Calculated properties

a shorted capacitor of polar (Pca21) Hf0.5Zr0.5O2 (001) between N-ended ZrN(111) electrodes, 8 cation planes thick, ordered alloy, rock-salt ZrN strained to fit the film, abrupt single-domain model, polarization counted from cubic fluorite; r2SCAN+rVV10 (remark: the same calculation in HSE06 missed its lab check; the electrode is strained by up to 6.7%; an electrode reconstructed); electron barrier Φ_e at the interface with negative bound polarization charge: 0.68 eV; conduction-band offset from the electrode Fermi level (P toward the interface): 1.17 eV; Schottky barrier for holes Φ_Bp (P away from the contact): 3.96 eV; hole barrier height for polarization directed toward the interface: 3.47 eV
GaN (gallium mononitride), gallium-site vacancy next to gallium-site aluminum (VGa–AlGa), charge -1, C1 symmetry, local vibrational mode: the 3rd highest of 5, in a phonon gap; r²SCAN (remark: its lab check passed, but had no case like this); ω_harm: 400 cm-1; harmonic wavenumber ω for ¹⁵N labelling of a single ¹⁴N site in the vicinity of the defect: 397 cm-1
N2(ads) → 2 N(ads) on mixed-terminated (Al/Ru) RuAl(110); optB88-vdW//rev-vdW-DF2 (remark: the same calculation in rev-vdW-DF2 missed its lab check); activation energy from the adsorbed reactant: 1.90 eV; E_a,app (from the gas-phase reactant): 0.99 eV
W on Hf's site near the interface of monoclinic HfO2(001) on amorphous SiO2, 1.1 Å into the monoclinic HfO2 from interface 2, at a site bonded to 7 O; HSE (remark: one site in one model); net magnetic moment (spin only) in charge state +1: 1 Bohr magnetons; distance from the W atom to its nearest bonded neighbor, O, in the +1 charge state: 1.862 Å; IAO charge of the W atom, charge state +1: 1.88 e; largest Hirshfeld atomic magnetic moment, on W, in charge state +1: 0.74 Bohr magnetons
ordered In0.25Al0.75As in No. 215, interstitial magnesium (Mg_i), an ordered alloy; r2SCAN with HSE06 band edges (remark: a lower state may be missing; the guest may have taken a host atom's site); (0/2+) level relative to the valence band maximum: 1.66 eV; (0/2+) level's depth below the conduction band minimum: 0.49 eV
amorphous InGaZnO4 of low density (5.24 g/cm³), O atom (neighbours Ga at 1.89 Å (which has 4 O), In at 2.25 Å (5 O), In at 2.29 Å (5 O), In at 2.36 Å (5 O); 2.66 Å from the defect) at an O vacancy (charge +2; the missing O was bonded to 1 In, 1 Ga and 1 Zn; nearest metals In at 2.2 Å, Zn at 2.7 Å, Ga at 2.8 Å, Zn at 3.0 Å and Zn at 3.2 Å), 1 eV broadening, energy scale calibrated to ZnO's measured peak; LAK with a full core hole on r2SCAN geometries (remark: not checked against measurements; a learned potential made the glass); O K-edge XANES peak height (absolute cross section, peak 1 of 4): 0.89 Mb; X-ray absorption cross-section σ at the 2nd of 4 O K-edge peaks: 0.68 Mb; O K-edge XANES intensity at the top of peak 3 of 4 (as a cross section): 0.68 Mb; maximum cross-section of the 4th of 4 peaks in the O K-edge absorption spectrum: 0.46 Mb
MgO (magnesium monoxide), magnesium-site nickel (NiMg), net spin 0 μB at charge +2 and 1 μB at charge +1; DD-r2SCAN (remark: a lower electronic state was found; such values missed their lab check); luminescence band width at 0 K for capture of an electron by the defect with charge +2: 0.74 eV
an SnS-type monolayer of SiGeSe2 (Si and Se above, Ge and Se below), uniform polarization reversal at fixed lattice; r²SCAN (remark: not checked against measurements; the gap closes away from the polar form, so it's sensitive to the k-mesh); FE switching barrier height: 771.68 meV per 4-atom cell
amorphous In-Zn oxide (In:Zn = 1:1), O atom (bonded to 4 In; 3.92 Å from the defect) at an O vacancy holding one H (charge +1; as H on metal; the missing O was bonded to 1 In and 3 Zn; nearest metals Zn at 2.0 Å, In at 2.2 Å, Zn at 2.3 Å, In at 3.0 Å and Zn at 3.1 Å); LAK on r2SCAN geometries (remark: such values missed their lab check; a learned potential made the glass; includes a lasting rearrangement of the glass); ¹⁷O quadrupole coupling C_Q (eQV_zz/h): -1.94 MHz
amorphous indium gallium zinc oxide with an atomic ratio of In:Ga:Zn = 2:3:1, O atom (neighbours Ga at 1.81 Å (which has 3 O), Ga at 2.08 Å (5 O), In at 2.12 Å (5 O); 2.86 Å from the defect) at an O vacancy with one H 2.3 Å away (charge 0; as H on metal; the missing O was bonded to 2 In and 1 Ga; the metals nearest to the vacant site are Ga at 1.6 Å, In at 1.9 Å, In at 3.3 Å, In at 3.4 Å and Ga at 3.6 Å); HSE06 on r2SCAN geometries (remark: not checked against measurements; a learned potential made the glass; this form is never the stable one in HSE06); ¹⁷O isotropic hyperfine coupling constant: -47.3 MHz; ¹⁷O hyperfine tensor eigenvalue closest to zero: -30.2 MHz; oxygen-17 principal hyperfine parameter A of intermediate magnitude: -30.7 MHz; principal ¹⁷O HFCC (largest in magnitude): -81.1 MHz
reaction step from Al(CH3)3Cl* and CoCl* to Al(CH3)2Cl* and Co(CH3)Cl* on the Co(0001) facet; rev-vdW-DF2 (remark: this method missed its lab check; a bond is so stretched that an adsorbate may be little more than its pieces; the barrier may be far too high, as the path may not begin at the reactant's lowest pose; only an estimate, as no saddle converged; a reactant or product has no intact minimum); activation barrier from reactants adsorbed at infinite separation: 0.49 eV
polar orthorhombic (Pca21) HfO2 with La on 6.25% of the cation sites and compensating vacancies on 1.56% of the O sites, (001) film at +3% biaxial strain, one quasi-random Hf30La2O63 cell, uniform polarization reversal with oxygen crossing the cation planes, through Pbcm; DFT-LDA (remark: not checked against measurements); ΔE_sw (switching barrier): 150.3 meV per formula unit; E_reversed − E_initial (dopants fixed in place): 7.1 meV per formula unit; P_s along c (ΔP/2): 69.6 μC/cm²
α-quartz SiO2(0001), 9.7 geminal silanols/nm², after OH → Cl exchange of 9.7 per nm², one impact of a neutral 50 eV Ar atom, incident along the normal, aimed at a point 0.1 Å from the highest Si atom, on a line that passes 1.31 Å from Cl 1.5 Å above the top and 0.10 Å from Si at the top, slab at 0 K, at the moment of the greatest force on the projectile; PBEsol on r2SCAN geometries (remark: not checked against measurements; one trajectory, not a mean); P.E. w.r.t. the resting slab and a non-interacting projectile: 16.85 eV
4H-SiC (P63mc) with Be on 2.78% of the C sites (1.3×10²¹ cm⁻³), periodic array of neutral dopants, site beside 4 Si (quasi-cubic), at the undoped r2SCAN lattice, site symmetry 3m, no spin-orbit coupling; r²SCAN (remark: not checked against measurements; another form is close in energy, and other methods may prefer it; the valence band edge is ill-defined); calculated mean energy of the lowest majority-channel dopant-induced gap band relative to the valence-band maximum: 0.14 eV; calculated bottom of the lowest majority-spin impurity band in the gap, above the valence band edge: -0.22 eV; calculated lowest majority-spin in-gap IB top above the VBM: 0.67 eV; occupation of the lowest in-gap majority-spin impurity band: 100 %; share on Be of the lowest majority-spin impurity band in the gap: 24 %; Be neighbor projection of the lowest majority-spin in-gap impurity band: 27 %
trisilylamine adsorbed on Ge(100)-(2×1), with one OH and one H on each dimer, and every OH on the same side of the row, coverage 0.78 per nm², intact; r2SCAN+rVV10 (remark: not checked against measurements; at best metastable, as a reacted form is lower in r2SCAN+rVV10); binding energy to the surface (negative if bound): -0.62 eV
gas-phase dissociative electron attachment e⁻ + NbCl5(NHMe2) → NbCl4(NHMe2)⁻ + Cl; PBE0-D3(BJ)//ωB97X-D3(BJ) (remark: not checked against measurements); thermochemical threshold E_th(0 K): 0.71 eV